Calculated properties

vdW-DF3-opt2 run on Ba2RhCu in P63/mmc finished: volume = 33.9 Å³/atom
r2SCAN run on tetragonal VNi5Cu2 in I4/mmm, (1 1 2)-oriented surface, nonmagnetic calculation finished: work function = 4.72 eV
r²SCANh, of the electrons alone, at long wavelengths run on SrNb6O16 in Amm2 finished: birefringence Δn = 0.333, refr. index = 2.306
r²SCAN+rVV10 run on monoclinic Cu2ZnGeTeS3 in Cm finished: bulk modulus = 76 GPa
r2SCAN run on Sc3Ni2Zn9 in Immm finished: volume = 15.3 Å³/atom
r2SCAN run on orthorhombic Ba2Cu3Ge5 in Ibam finished: volume = 20.4 Å³/atom
r²SCAN, for one domain at 0 K run on trigonal BaBAsO5 in P3_121 finished: absolute c-axis piezoelectric strain coefficient d_33 = 0.0 pC/N
r2SCAN run on BaTe2 in I4/mcm finished: max. principal κ_L (300 K, BTE, r2SCAN) = 1.43 W/(m·K)